First-principles data

crystal; space group; system; method; remark; result
Co₄Ti₃Fe; Im3̄m; with the lattice vectors of Co₄Mn₃Fe; DFT-PBEsol; -; "DOS near EF (about ±0.2 eV) 1.330 states/eV per atom; spin polarisation in the vicinity of the Fermi level -53.02 %; highest spin moment of any atom 2.252 μ_B"
TiZrCrMo3; R3m; -; r2SCAN+rVV10; doubtful: the average over energy may be far from the value at the Fermi level itself, and can even change the other way; DOS near EF (about ±0.2 eV) 0.550 states/eV per atom